Calculations on the decomposition of surface-bound HCHO to surface-bound HCO and hydrogen adatom on Ru(0001) with r2SCAN+rVV10//rev-vdW-DF2 (remark: not checked against measurements) yield a surface reaction energy ΔE, each adsorbate in its own cell of -0.50 eV.